Simulation summary

Within ωB97M-V//ωB97X-D3(BJ), gaseous ScI (name: scandium monoiodide) (remark: a ground state's spin is unsure) is found to have a Sc 4s weight in the hole orbital created by vertical ionization of 78 %, a Sc 3d weight in the hole orbital created by vertical ionization of 7 %, a fraction of the vertically ionized orbital outside the occupied free-atom shells of 10 % and a root-mean-square radius of the orbital emptied on vertical ionisation of 2.1 Å.
Within ωB97M-V//ωB97X-D3(BJ), gaseous ScS (name: scandium monosulfide) is found to have a Sc 4s weight in the hole orbital created by vertical ionization of 78 %, a Sc 3d weight in the hole orbital created by vertical ionization of 11 %, a fraction of the vertically ionized orbital outside the occupied free-atom shells of 10 % and a root-mean-square radius of the orbital emptied on vertical ionisation of 1.9 Å.